Calculated properties

diamond-cubic germanium [Fd-3m, No. 227], Sn–H complex (Sn_Ge–H_i), at the measured lattice, charge 0, spin 1/2, about C3v symmetry, nucleus: Ge with 4 Ge at 2.45 Å, 4.11 Å from the atom with the most spin, mean of 3 alike | hybrid DFT (HSE06) (remark: this charge is never the stable one; sensitive to the k-mesh; rough, as it's sensitive to the k-mesh; the isotropic part lacks core polarization) | smallest-magnitude principal value of the ⁷³Ge hyperfine tensor: -7.30 MHz | ⁷³Ge hyperfine principal value A_2 (ordered by magnitude): -7.58 MHz | ⁷³Ge A-tensor eigenvalue of largest magnitude: -10.9 MHz